Simulation summary

| compound | symmetry | functional | σ_abs/V for a small spherical nanoparticle in water at λ = 400–700 nm [μm²/μm³] | σ_abs/V for a small spherical nanoparticle in water at λ = 700–1350 nm [μm²/μm³] |
|---|---|---|---|---|
| Ta2V3Ir | P63/mmc | DFT-r2SCAN | 10 | 3.5 |
| La3Mg3Ir2Pt | P-62m, no. 189 | DFT-r2SCAN | 17 | 5.2 |
| Ba2Ag3SnBi4 | P-4m2, no. 115 | r2SCAN+rVV10 | 15 | 6.1 |
| Y2Ti2Si2C | I4/mmm, no. 139 | DFT-r2SCAN | 14 | 4.4 |
| Pd3Zn2Al | Cmmm, no. 65 | DFT-r2SCAN | 37 | 1.9 |
| AgZnAl2 | R3m | DFT-r2SCAN | 5.6 | 1.5 |
| Y5MgAg4 | P4/mmm, no. 123 | DFT-r2SCAN | 31 | 8.3 |
| Zr5Ge2 | C2/c, no. 15 | DFT-r2SCAN | 15 | 5.3 |
| YMg2Al9 | R-3m, no. 166 | DFT-r2SCAN | 7.1 | 2.2 |
| Mg3Pd2Ag3 | P-62m, no. 189 | DFT-r2SCAN | 28 | 1.6 |
| V3W4Mo4 | C2/m | DFT-r2SCAN | 10 | 3.8 |
| BaPd2Zn2 | I4/mmm, no. 139 | DFT-r2SCAN | 27 | 5.7 |
| Ti2AuC | Cmcm, no. 63 | DFT-r2SCAN | 15 | 5.4 |
| FeIr4Zn2Ge | P4/mmm, no. 123 | DFT-r2SCAN | 11 | 4.5 |
| Ag5Zn4In | P4/mmm, no. 123 | DFT-r2SCAN | 13 | 2.8 |
| CuAl2-type Ta2Ni | I4/mcm | DFT-r2SCAN | 13 | 3.9 |